crystal; case; theory; remark; result
O vacancy with added N near the interface of amorphous HfO2 on monolayer WSe2; 2.0 Å from interface 1 on the amorphous HfO₂ side; HSE06+D3(BJ); "one site in one model; this method missed its lab check"; one third of the trace of the 14N hyperfine tensor A, atom with the most spin, charge state 0 19.2 MHz
Ga vacancy near the interface of Al2O3 on GaN(0001); GaN side of interface 1, the Ga-face (0001) of GaN facing Al₂O₃, 6.1 Å in, 4 N neighbours; HSE06; "one site in one model; the defect moves or rebonds away from this site; this method missed its lab check"; one third of the trace of the 14N hyperfine tensor A, atom with the most spin, charge state +4 62.8 MHz
O-deficient site (V_O) with added N close to the a-Al₂O₃/a-InGaZnO₄ interface; 0.6 Å from interface 1 on the amorphous Al₂O₃ side; HSE06; "one site in one model; this method missed its lab check"; one third of the trace of the 14N hyperfine tensor A, atom with the most spin, charge state +2 35.5 MHz
an O vacancy with added N near the interface of amorphous SiO2 on amorphous InGaZnO4 (model 2); 5.7 Å into the amorphous SiO2 from interface 1; HSE06; "one site in one model; this method missed its lab check"; one third of the trace of the 14N hyperfine tensor A, atom with the most spin, charge state 0 22.5 MHz
an O vacancy with 2 N in place of 2 O beside it near the interface of amorphous Al2O3 on amorphous InGa3Zn2O8; 0.7 Å into the amorphous Al2O3 from interface 1; HSE06; "one site in one model; this method missed its lab check"; one third of the trace of the 14N hyperfine tensor A, atom with the most spin, charge state +4 13.8 MHz
O vacancy–N complex near the amorphous Al₂O₃/bixbyite In₂O₃(001) interface; 7.3 Å from interface 1, on the bixbyite In₂O₃ side; HSE06; "one site in one model; this method missed its lab check"; one third of the trace of the 14N hyperfine tensor A, atom with the most spin, charge state +3 22.9 MHz
O vacancy with 2 of its neighboring O swapped for 2 N, near the a-HfO₂/a-InGa₃Zn₂O₈ interface; 0.2 Å from interface 1 on the amorphous HfO₂ side; HSE06; "one site in one model; the defect moves or rebonds away from this site; this method missed its lab check"; one third of the trace of the 14N hyperfine tensor A, atom with the most spin, charge state +3 39.4 MHz